DFT results

Q: What does r2SCAN give for interstitial O near the a-SiO2/a-InGaZnO4 interface (5.7 Å from interface 1 on the amorphous InGaZnO4 side, bonds to 1 In, 1 O, 1 Zn in charge state +2 and to 2 Ga, 1 In, 1 Zn in charge state -2) (remark: one site in one model; the glass itself may hold the carrier; the defect moves or rebonds away from this site; not converged with the cell's size; an unsure charge correction; its depth differs with its charge; the same calculation in HSE06 missed its lab check)?
A: The transition level above valence band of amorphous InGaZnO4 (+2/0) is 0.35 eV.